DFT results

CaSc2Cu3 (P4/mmm, No. 123) | PET-OMat-S (machine-learned potential) | Hill shear modulus: 30.62 GPa | Hill Young's modulus EH: 79.43 GPa | second-order elastic constant C11: 96.61 GPa | second-order elastic constant C12: 50.84 GPa | second-order elastic constant C13: 45.22 GPa | second-order elastic constant C33: 111.6 GPa
PbMg2CdZn2Se6 (Cm, No. 8) | PET-OMat-S (machine-learned potential) | Hill shear modulus: 14.23 GPa | Hill Young's modulus EH: 37.77 GPa | highest Γ-point phonon frequency of the simulation cell: 294.4 1/cm | Poisson's ratio (Voigt–Reuss–Hill average): 0.327 | longitudinal acoustic velocity (polycrystalline average): 3.349 km s⁻¹ | vt (polycrystal): 1.698 km s⁻¹
Sc2PbSnO6 (R-3, No. 148) | PET-MAD-S 1.6 (machine-learned potential) | Hill shear modulus: 58.34 GPa | Hill Young's modulus EH: 152.9 GPa | second-order elastic constant C11: 241.4 GPa | second-order elastic constant C12: 110.1 GPa | second-order elastic constant C13: 74.08 GPa | second-order elastic constant C33: 217.6 GPa
Ge2SO3 (P21) | SevenNet-0 (machine-learned potential) | Hill shear modulus: 18.40 GPa | Hill Young's modulus EH: 43.17 GPa | highest Γ-point phonon frequency of the simulation cell: 819.3 1/cm | mixing enthalpy with respect to P41212 GeO2 and P41212 GeS2: 55.53 meV/atom | Poisson's ratio (Voigt–Reuss–Hill average): 0.173 | longitudinal acoustic velocity (polycrystalline average): 3.678 km s⁻¹
ZrTiFe2 (P4/mmm) | PET-OMat-S (machine-learned potential) | Hill shear modulus: 72.96 GPa | Hill Young's modulus EH: 190.1 GPa | second-order elastic constant C11: 297.5 GPa | second-order elastic constant C12: 80.74 GPa | second-order elastic constant C13: 96.88 GPa | second-order elastic constant C33: 301.8 GPa
Fe2Co2PtNi (P4/mmm, No. 123) | PET-OMat-S (machine-learned potential) | Hill shear modulus: 50.72 GPa | Hill Young's modulus EH: 138.9 GPa | second-order elastic constant C11: 196.7 GPa | second-order elastic constant C12: 180.9 GPa | second-order elastic constant C13: 157.0 GPa | second-order elastic constant C33: 218.1 GPa
Cd2Be5Te7 (R3m, No. 160) | MACE-MPA-0 (machine-learned potential) | Hill shear modulus: 24.36 GPa | Hill Young's modulus EH: 63.52 GPa | second-order elastic constant C11: 89.63 GPa | second-order elastic constant C12: 33.86 GPa | second-order elastic constant C13: 31.83 GPa | second-order elastic constant C33: 114.5 GPa
Cs2SrHgCl6 (Fm-3m, No. 225) | PET-MAD-S 1.6+D3(BJ) (machine-learned potential) | Hill shear modulus: 9.82 GPa | Hill Young's modulus EH: 26.34 GPa | second-order elastic constant C11: 42.53 GPa | second-order elastic constant C12: 20.09 GPa | second-order elastic constant C44: 8.99 GPa | Poisson's ratio (Voigt–Reuss–Hill average): 0.341
Zr2PdAl3 (R-3m, No. 166) | EAM (force field) (remark: doubtful: it relaxed to a cell whose proportions differ from the given one's by over 8%) | Hill shear modulus: 33.22 GPa | Hill Young's modulus EH: 91.37 GPa | second-order elastic constant C11: 172.7 GPa | second-order elastic constant C12: 104.9 GPa | second-order elastic constant C13: 97.61 GPa | second-order elastic constant C33: 157.3 GPa
BiSbSeTe2 (P2/m, No. 10) | optB88-vdW | Hill shear modulus: 18.23 GPa | Hill Young's modulus EH: 45.49 GPa | highest Γ-point phonon frequency of the simulation cell: 161.1 1/cm | mixing enthalpy with respect to R-3m Sb2SeTe2 and R-3m Bi2SeTe2: 1.548 meV/atom | Poisson's ratio (Voigt–Reuss–Hill average): 0.248
monoclinic Ba2BiTaO6 | GGA-PBEsol | Hill shear modulus: 45.49 GPa | Hill Young's modulus EH: 122.7 GPa | Poisson's ratio (Voigt–Reuss–Hill average): 0.348 | longitudinal acoustic velocity (polycrystalline average): 4.904 km s⁻¹ | vt (polycrystal): 2.365 km s⁻¹
AgGaSn (Fmmm, No. 69) | PET-OMat-S (machine-learned potential) | Hill shear modulus: 7.21 GPa | Hill Young's modulus EH: 20.70 GPa | Poisson's ratio (Voigt–Reuss–Hill average): 0.435 | longitudinal acoustic velocity (polycrystalline average): 2.890 km s⁻¹ | vt (polycrystal): 0.977 km s⁻¹ | Debye temperature from elastic constants: 118.6 K